{"formula": "LiMn2O4", "sg": "Imma", "xc": "r2SCAN+U", "remark": "the magnetic order is undecided", "magnetisation [T]": 0.50}
{"formula": "NaNiF4", "sg": "Cmc21", "case": "transition: Néel", "xc": "r2SCAN+U fit to orders", "mean-field Néel temperature by the fit to orders [K]": 279, "Curie-Weiss temperature by the fit to orders [K]": -63, "magnon bandwidth by the fit to orders [meV]": 190, "magnon speed by the fit to orders [km/s]": 52.3}
{"formula": "YRu3Si2", "sg": "Imma", "xc": "r²SCAN", "largest atomic moment [μB]": 0.39, "magnetisation [T]": 0.11, "size of the spin polarisation at Fermi level [%]": 26, "lead of parallel spins over the best other order [meV per magnetic atom]": 2}
{"formula": "Mn5VO8", "sg": "C2/m", "xc": "r2SCAN+U", "remark": "the magnetic order is undecided", "largest atomic moment [μB]": 4.02, "magnetisation [T]": 0.15, "lead of parallel spins over the best other order [meV per magnetic atom]": -23.5}
{"formula": "Tl2MgNiF6", "sg": "P4/mmm", "xc": "r2SCAN+U", "largest atomic moment [μB]": 1.76, "magnetisation [T]": 0.00, "lead of parallel spins over the best other order [meV per magnetic atom]": -20}
{"formula": "chalcopyrite CdSiAs2", "xc": "HSEsol", "energy of formation [eV per atom]": -0.19, "measured": "formation enthalpy -74.5 kJ/mol, or -0.193 eV/atom"}
{"formula": "BiCuP2Se6", "sg": "P-31c", "xc": "r2SCAN+rVV10", "energy of formation [eV per atom]": -0.21}
{"formula": "NbAl2", "sg": "I4_1/amd", "xc": "r²SCAN", "volume [Å³ per atom]": 16.1}